## amorphous InGaZnO_x (In/Ga/Zn molar ratio 2/2/1), O atom (bonded to 2 Ga and 1 Zn at 1.86 to 1.99 Å), defect-free, quenched sample 4
LAK on r²SCAN geometries results
remark: such values missed their lab check; a learned potential made the glass
electric quadrupole coupling constant C_Q of the O-17 nucleus: 5.13 MHz

## underdense amorphous InGaZnO4 of density 5.24 g/cm³, O atom (bonded to 1 Ga and 2 Zn; 3.44 Å from the defect) at an O vacancy (charge +2; the missing O was bonded to 1 In, 1 Ga and 1 Zn; nearest metals Ga at 2.1 Å, In at 2.4 Å, Zn at 2.4 Å, Zn at 2.8 Å and In at 3.2 Å)
LAK on r²SCAN geometries results
remark: such values missed their lab check; a learned potential made the glass
electric quadrupole coupling constant C_Q of the O-17 nucleus: 3.83 MHz

## amorphous InGaZnO_x (In/Ga/Zn molar ratio 1/3/2), O atom (bonded to 1 In and 3 Zn; 3.96 Å from the defect) at an O vacancy (charge +2; the missing O was bonded to 1 In and 3 Ga; nearest metals Ga at 2.2 Å, In at 2.3 Å, Ga at 2.5 Å, Ga at 2.6 Å and Ga at 3.0 Å)
LAK on r²SCAN geometries results
remark: such values missed their lab check; a learned potential made the glass
electric quadrupole coupling constant C_Q of the O-17 nucleus: 1.56 MHz

## amorphous InGaZnO_x (In/Ga/Zn molar ratio 2/1/1), O atom (bonded to 2 In, 1 Ga and 1 Zn; 3.02 Å from the defect) at an O vacancy (charge 0; the missing O was bonded to 3 In and 1 Ga; nearest metals In at 1.5 Å, In at 1.9 Å, Ga at 2.4 Å, In at 2.8 Å and Zn at 3.2 Å)
LAK on r²SCAN geometries results
remark: such values missed their lab check; a learned potential made the glass; includes a lasting rearrangement of the glass
electric quadrupole coupling constant C_Q of the O-17 nucleus: 1.98 MHz